Cs3MnI5 in I4/mcm, no. 140, neutral Cs monovacancy (V_Cs) (11-fold site), 36-atom cell | optPBE-vdW | net spin magnetic moment per cell: 19 μ_B | maximum atom-resolved spin moment: 4.204 μ_B
BaIr in P63/mmc, (11-20) surface, 5.3 Å film | r²SCAN (remark: doubtful) | workfunction: 1.69 eV
K2HfH4F2 in Amm2, no. 38 | PBEsol | direction-averaged hole mass mh (harmonic mean): 1.737 mₑ | G_Hill: 28.91 GPa | Young's modulus (Voigt–Reuss–Hill average): 71.85 GPa | max. Γ phonon freq. (computed cell): 1396 cm^-1 | Poisson's ratio (Voigt–Reuss–Hill average): 0.243 | polycrystalline longitudinal elastic wave velocity vl: 4.385 km/s
CaPdAu in C2/m, Cd substituting for Au, 1 in 12 | optB88-vdW (remark: doubtful: it includes the strain energy of another functional's geometry) | substitution energy: 0.56 eV
SrMg2PtIn in I4mm, neutral Mg-on-Pt antisite, 25-atom cell | HSE06 | electronic DOS in a window of about ±0.4 eV centered on the Fermi energy: 0.470 states/eV per atom
PtPd2Al in I4/mcm, no. 140, Ga substituting for Pt (Ga_Pt), 1 in 8 | PBEsol | electronic DOS in a window of about ±0.4 eV centered on the Fermi energy: 0.482 states/eV per atom
InGa3P2Sb2 in P-4m2, no. 115 | PBEsol | theoretical energy of the lowest unoccupied state relative to the highest occupied state: 0.016 eV
ZrRuFeSn in F-43m, (110) surface, 6.7 Å film | PBEsol (remark: doubtful) | electronic DOS in a window of about ±0.2 eV centered on the Fermi energy: 1.077 states/eV per atom | electron spin polarization in an energy window around EF: -38.15 % | maximum atom-resolved spin moment: 1.969 μ_B
In5PAs2Sb2(100) surface in I-4m2, no. 119, 4.4 Å film | r²SCAN | valence band maximum below the vacuum level: 4.88 eV
Nb2Mo(001) surface in I4/mmm, no. 139, 19.4 Å film | WC | workfunction: 3.83 eV
tin(II) bromide (SnBr2) in P63/m, no. 176, (10-10) facet, 14.3 Å film | PBEsol | valence band maximum below the vacuum level: 6.01 eV
Nb2Mn3Al(10-10) surface in P63/mmc, no. 194, 8.3 Å film | HSE06 | electronic DOS in a window of about ±0.2 eV centered on the Fermi energy: 0.600 states/eV per atom | electron spin polarization in an energy window around EF: -12.55 % | maximum atom-resolved spin moment: 4.027 μ_B
Zr2Pd2InBi in I-42d, no. 122 | PET-OMAD-S (machine-learned potential) | incompressibility: 112 GPa
L12 VPd3 | OFR2 | magnetization M: 0.31 μ_B/atom
LaIrAuGa2(100) surface in P4/nmm, no. 129, 4.3 Å film | PBEsol | workfunction: 3.26 eV
LaTaN2O in Pmc21, no. 26, neutral Ta monovacancy (V_Ta), 40-atom cell, from the pure elements | optB86b-vdW (remark: doubtful: it includes the strain energy of another functional's geometry) | ΔEf: 12.84 eV
FeV2O4 in Fd-3m, no. 227, Cd substituting for vanadium (Cd_V), 1 in 8 | BEEF-vdW (remark: doubtful: it includes the strain energy of another functional's geometry) | substitution energy: 2.74 eV
ZrCd in P4/nmm, (110) surface, 4.3 Å film | HSE06 | electronic DOS in a window of about ±0.2 eV centered on the Fermi energy: 0.902 states/eV per atom
Pb2FeBiO6 in C2/m, (010) surface, 8.5 Å film | r²SCAN+rVV10 (remark: not the ground state) | theoretical band gap: 0.88 eV
In6AlGa3P2As8 in C2, no. 5 | r²SCAN | ΔEf: -0.41 eV atom⁻¹
Nb2B3 in C2/c, no. 15, Ga substituting for B (Ga_B) (site 1 of 3), 1 in 30 | rev-vdW-DF2 (remark: doubtful: it includes the strain energy of another functional's geometry) | substitution energy: 3.45 eV
HfRuSb in F-43m, neutral Sb-on-Ru antisite, 24-atom cell | PBEsol+SOC | electronic DOS in a window of about ±0.4 eV centered on the Fermi energy: 0.453 states/eV per atom
PtRhNiAl3 in I4/mmm | r²SCAN | density: 9.240 g/cm3 | nearest-neighbor distance averaged over all atoms: 2.548 Å | a: 4.097 Å | unit-cell parameter c: 18.74 Å | average bond length from Rh to its 14 closest atoms: 2.775 Å | average bond length from Pt to its 14 closest atoms: 2.778 Å
YScIn2N4(100) surface in I-4m2, no. 119, 11.8 Å film | N12-SX | theoretical minimum direct band gap: 2.173 eV